First-principles data

formula; symmetry; case; theory; remark; result
2H-WSSe; P63mc, no. 186; -; r2SCAN+rVV10; -; "density of states within about 0.2 eV of the Fermi level 0.387 states/eV per atom; shear modulus (Hill average) 34.76 GPa; Young's modulus (Hill average) 83.44 GPa; elastic constant C11 156.0 GPa; elastic constant C12 -5.03 GPa; elastic constant C13 24.29 GPa"
FeB; P-6m2; +1.5% uniaxial strain along [1-100], other dimensions held; mBEEF; -; "density of states within about 0.2 eV of the Fermi level 0.409 states/eV per atom; mean Fermi velocity 3.873 10⁵ m/s; energy relative to the unstrained cell 2.613 meV/atom; uniaxial stress, positive in tension 7.208 GPa"
B4N2PSb; Cm; -3% biaxial strain in the (100) plane; r2SCAN+rVV10; -; "density of states within about 0.2 eV of the Fermi level 0.091 states/eV per atom; mean in-plane stress, positive in tension -12.64 GPa"
quaternary Heusler CoFeCrGe; F-43m, no. 216; +1.6% biaxial strain parallel to (001), zero out-of-plane strain; SCAN+rVV10; doubtful: the cells may be in different spin or electronic states, so their differences needn't come from the stated change; "density of states within about 0.2 eV of the Fermi level 0.542 states/eV per atom; mean Fermi velocity 3.216 10⁵ m/s; spin polarisation near the Fermi level 27.24 %; largest spin moment on one atom 2.695 μB"
Ni2LuMgP2; P-3m1, no. 164; -; GGA-PBEsol; -; "density of states within about 0.2 eV of the Fermi level 0.432 states/eV per atom; shear modulus (Hill average) 51.32 GPa; Young's modulus (Hill average) 133.4 GPa; elastic constant C11 265.5 GPa; elastic constant C12 120.9 GPa; elastic constant C13 67.60 GPa"
YCoGa5; P4/mmm; -; HISS; -; density of states within about 0.2 eV of the Fermi level 0.218 states/eV per atom
Al3GaMn; Imma, no. 74; FM; SOGGA; -; "density of states within about 0.2 eV of the Fermi level 0.433 states/eV per atom; spin polarisation near the Fermi level -3.27 %; largest spin moment on one atom 0.649 μB"
ZrMnGe; I4/mmm; +0.75% uniaxial strain along [001]; BEEF-vdW; -; "density of states within about 0.2 eV of the Fermi level 0.735 states/eV per atom; spin polarisation near the Fermi level 3.54 %; largest spin moment on one atom 2.212 μB; energy relative to the unstrained cell 0.556 meV/atom; uniaxial stress, positive in tension 1.373 GPa"
Sn2NiCu4Ag; Pmm2, no. 25; under uniaxial strain of -3% in the [010] direction, other dimensions fixed; r²SCAN; -; "density of states within about 0.2 eV of the Fermi level 0.323 states/eV per atom; energy relative to the unstrained cell 7.937 meV/atom; uniaxial stress, positive in tension -5.880 GPa"
Nb3CrAl2C2; P3m1; -; WC; -; density of states within about 0.2 eV of the Fermi level 0.443 states/eV per atom
cubic perovskite NbCaO3; Pm-3m, no. 221; -; optB88-vdW; -; density of states within about 0.2 eV of the Fermi level 0.248 states/eV per atom
Pt7Co2; Fmmm, no. 69; -; WC; -; "density of states within about 0.2 eV of the Fermi level 1.041 states/eV per atom; spin polarisation near the Fermi level -33.89 %; largest spin moment on one atom 2.028 μB"